First-principles data

trigonal ordered GaP0.5As0.5 in P-3m1, No. 164 by TPSS → density of states within about 0.4 eV of the Fermi energy 0.377 states/eV per atom
monoclinic Ga5Ir2 in C2/c, No. 15 by DFT-PBEsol → density of states within about 0.4 eV of the Fermi energy 0.196 states/eV per atom, polycrystalline shear modulus in the Voigt-Reuss-Hill approximation 68.32 GPa, modulus of elasticity (Hill average) 174.0 GPa, polycrystalline Poisson's ratio ν (Hill average) 0.274, polycrystalline longitudinal sound velocity 4.486 km s⁻¹, speed of sound (shear waves, polycrystal) 2.505 km s⁻¹
rhombohedral ZnPd4O8 in R-3m, No. 166 by DFT-r2SCAN → density of states within about 0.4 eV of the Fermi energy 0.568 states/eV per atom
Ni8As2P in C2/m by HISS → density of states within about 0.4 eV of the Fermi energy 0.258 states/eV per atom
Hf3Zr2VN6 in P3m1, -1% biaxial strain in the (0001) plane by DFT-PBEsol → density of states within about 0.4 eV of the Fermi energy 0.389 states/eV per atom, strain energy 3.802 meV per atom, average in-plane normal stress (+ tensile, − compressive) -5.822 GPa
rhombohedral Sn3CuAu3 in R-3, No. 148 by r2SCAN-L → density of states within about 0.4 eV of the Fermi energy 0.348 states/eV per atom
HfFeRhIn in P-42m by LAK → density of states within about 0.4 eV of the Fermi energy 0.182 states/eV per atom
rhombohedral HgMnTe2 in R-3m, No. 166, parallel spin configuration by SCAN+rVV10 → density of states within about 0.4 eV of the Fermi energy 0.329 states/eV per atom, spin polarization P close to the Fermi level 55.98 %, largest single-site spin moment (m_max) 3.664 Bohr magnetons
Ni2In in Pnma by DFT (LDA) → density of states within about 0.4 eV of the Fermi energy 0.792 states/eV per atom
AuSnSb in P213 by DFT-PBEsol → density of states within about 0.4 eV of the Fermi energy 0.413 states/eV per atom
orthorhombic Au5Os2Si in Pbam, No. 55 by HISS → density of states within about 0.4 eV of the Fermi energy 0.397 states/eV per atom
monoclinic PbSn3Pd8 in Pm, No. 6, -3% uniaxial deformation along [100] by TASK → density of states within about 0.4 eV of the Fermi energy 0.339 states/eV per atom
tetragonal Al8Fe4La in I4/mmm, No. 139, (001) biaxial strain, ε = -0.75% by TM → density of states within about 0.4 eV of the Fermi energy 0.567 states/eV per atom, spin polarization P close to the Fermi level -35.67 %, largest single-site spin moment (m_max) 1.565 Bohr magnetons
monoclinic ordered Al0.5Ga0.5In3N3Sb in Cm, No. 8, cell parameters taken from AlGaIn6N6As2 by SG4 → density of states within about 0.4 eV of the Fermi energy 0.163 states/eV per atom
trigonal SnVTa2Se8 in P3m1, No. 156 by TM → density of states within about 0.4 eV of the Fermi energy 0.475 states/eV per atom, spin polarization P close to the Fermi level 33.66 %, largest single-site spin moment (m_max) 1.307 Bohr magnetons
orthorhombic NiPtCo5Fe5 in Imm2, No. 44, (001) biaxial strain, ε = +1% by DFT-PBEsol → density of states within about 0.4 eV of the Fermi energy 0.863 states/eV per atom, spin polarization P close to the Fermi level -59.48 %, largest single-site spin moment (m_max) 2.879 Bohr magnetons, strain energy 0.712 meV per atom, average in-plane normal stress (+ tensile, − compressive) 1.005 GPa
V3IrRh in Cmmm by DFT-PBEsol → density of states within about 0.4 eV of the Fermi energy 1.004 states/eV per atom
trigonal InAu2PdAg in P3m1, No. 156 by DFT-r2SCAN → density of states within about 0.4 eV of the Fermi energy 0.308 states/eV per atom
trigonal ordered Hf0.6Ti0.4Se1.8Te0.2 in P3m1, No. 156 by rev-vdW-DF2 → density of states within about 0.4 eV of the Fermi energy 0.265 states/eV per atom
orthorhombic Ru6WTa5 in Immm, No. 71 by DFT-r2SCAN → density of states within about 0.4 eV of the Fermi energy 0.506 states/eV per atom, polycrystalline shear modulus in the Voigt-Reuss-Hill approximation 114.5 GPa, modulus of elasticity (Hill average) 301.7 GPa, polycrystalline Poisson's ratio ν (Hill average) 0.317, polycrystalline longitudinal sound velocity 5.332 km s⁻¹, speed of sound (shear waves, polycrystal) 2.758 km s⁻¹
rhombohedral NiCo3W2Si6 in R3m, No. 160 by DFT-PBEsol → density of states within about 0.4 eV of the Fermi energy 0.479 states/eV per atom
trigonal Al2BN2As in P3m1, No. 156, cell parameters taken from Al2BN2P by DFT-r2SCAN → density of states within about 0.4 eV of the Fermi energy 0.137 states/eV per atom
hexagonal MnB2 in P6/mmm, No. 191, +2.4% uniaxial deformation along [0001] by mTASK → density of states within about 0.4 eV of the Fermi energy 0.089 states/eV per atom, largest single-site spin moment (m_max) 3.364 Bohr magnetons; vs experiment: unstrained MnB2 (P6/mmm): ordered moment 2.6 μB (for Mn, 77 K)
hexagonal InW3O9 in P6mm, No. 183 by optB88-vdW → density of states within about 0.4 eV of the Fermi energy 0.186 states/eV per atom
Pd2Cu13 in P-1 by DFT-HSE06 → density of states within about 0.4 eV of the Fermi energy 0.248 states/eV per atom
monoclinic Fe10Si in C2/m, No. 12, FM ordering by DFT-r2SCAN → density of states within about 0.4 eV of the Fermi energy 0.567 states/eV per atom, spin polarization P close to the Fermi level -37.46 %, largest single-site spin moment (m_max) 2.645 Bohr magnetons
tetragonal WCs3O8 in I-42m, No. 121 by TM → density of states within about 0.4 eV of the Fermi energy 0.389 states/eV per atom
orthorhombic MoVTi2S8 in Pmm2, No. 25 by r2SCAN+rVV10 → density of states within about 0.4 eV of the Fermi energy 0.382 states/eV per atom
tetragonal V2NbO6 in P4_2/mnm, No. 136, cell parameters taken from NbMo2O6 by DFT-r2SCAN → density of states within about 0.4 eV of the Fermi energy 0.299 states/eV per atom, spin polarization P close to the Fermi level 99.86 %, largest single-site spin moment (m_max) 1.455 Bohr magnetons
hP12-WB2 in P6_3/mmc, No. 194 by DFT-PBEsol → density of states within about 0.4 eV of the Fermi energy 0.269 states/eV per atom, polycrystalline shear modulus in the Voigt-Reuss-Hill approximation 232.1 GPa, modulus of elasticity (Hill average) 566.5 GPa, elastic stiffness constant C11 609.5 GPa, elastic stiffness constant C12 160.9 GPa, elastic stiffness constant C13 200.1 GPa
rhombohedral Ni3CoMgO8 in R-3m, No. 166, (11-20) biaxial strain, ε = +3% by v2-sregTM → density of states within about 0.4 eV of the Fermi energy 0.648 states/eV per atom
orthorhombic Ni3Fe8Mn in Pmmm, No. 47, at a pressure of 2.5 GPa by HSE03 → density of states within about 0.4 eV of the Fermi energy 0.334 states/eV per atom, spin polarization P close to the Fermi level -25.14 %, largest single-site spin moment (m_max) 3.907 Bohr magnetons